Calculated properties

C₆H₈N₄ (space group Pna2₁, orthorhombic) by r2SCAN, with faces that a learned potential relaxed and DFT didn't => E_form of a 5 nm particle from MLFF-relaxed slabs not re-relaxed in DFT -0.032 eV atom⁻¹
CoCu (space group R-3m) by r2SCAN meta-GGA => crystallographic density D_x 9.18 g/cm^3, ΔE vs. competing phases 70 meV per atom, energy of cohesion 4.24 eV atom⁻¹, Fermi-level density of states 0.46 per eV per atom
Hg2GeSiP4 (space group I-4) by HSE06 hybrid DFT => heat of formation -0.1 eV atom⁻¹
Sr2CdAs2 (space group Cmc21) by HSE06 hybrid DFT => computed lowest direct bandgap 1.20 eV, computed electronic band gap E_g with SOC included 1.14 eV
Ag8PdGa7O16 (space group C2/m) by HSE06 hybrid DFT => mean atomic volume 12 Å3/atom
MgAsS₃ (space group C2/m, monoclinic) by derived from HSE06, and from the study of self-trapping (r2SCAN+rVV10, with the carrier's self-interaction removed), with any spin-orbit correction => computed E_g (incl. any SOC shift) − STH level depth 2.65 eV
CaY₂O₄ (space group Pnma, orthorhombic) by r2SCAN meta-GGA => net spin moment 0.0 μB/atom
SrCa(O2)2 (space group C2) by HSE06 hybrid DFT => computed bandgap 5.1 eV